Computed values

Formula & Symmetry & System & Method & Calculated smallest direct gap [eV] \\
\hline
Al1 B2 N3 & No. 8 & -1% uniaxial strain along [001] & GW (G0W0 from PBE) & 4.609 \\